lead cadmium sulfide Pb$_{3}$CdS$_{4}$ [#166] | LDA (VWN) | directionally averaged hole effective mass (harmonic mean) 0.282 m0
CuGaSeS [I212121], 1 + 1 superlattice | PBEsol (remark: doubtful: the gap is so narrow that the bands may be inverted) | directionally averaged hole effective mass (harmonic mean) 0.125 m0
Mg2SnGeO6 [Cm], 1 + 1 superlattice | PBEsol (remark: doubtful) | directionally averaged hole effective mass (harmonic mean) 4.375 m0
ordered Sn$_{0.5}$Ge$_{0.25}$Si$_{0.25}$O$_{2}$ [#82] | r²SCAN (remark: doubtful) | directionally averaged hole effective mass (harmonic mean) 8.486 m0